Q: What does PBE+D3(BJ) give for a sheet of As2Se3 (C2/m) (1 layer)?
A: The electron affinity χ is 4.35 eV.

Task: estimate the rev-vdW-DF2 result for a freestanding sheet of SnGeSe₂ (No. 26) (3L) (remark: doubtful).
Answer: electron affinity χ 4.47 eV

Task: estimate the HSE06@PBE result for the (001) surface of beta-ZnP2 (P21/c) (3.7 Å film).
Answer: electron affinity χ 4.30 eV

Task: estimate the PBE0@PBE result for a (1 0 0)-oriented surface of tetragonal hafnium dioxide (7.1 Å slab).
Answer: electron affinity χ 1.10 eV
When HfO2 (phase not stated) is measured, the electron affinity is 2.7 eV.